Computed values

Compound; Space group; System; Method; Remark; Result
NbSi3C2Ge2; P3m1; at 2 GPa; PET-OMat-S (machine-learned potential); -; volume 15 Å³ per atom
YSbO4; I41/amd, tetragonal; -; SCAN; -; hole mass (harmonic mean over directions) 1.803 m_e
Ga2AlPAs2; I-4m2, tetragonal; -; PBE; doubtful; static dielectric constant 14
ordered Hg0.8Zn0.2Se0.2Te0.8; R3m, rhombohedral; -; revPBE+D3(BJ); -; formation energy -0.1 eV per atom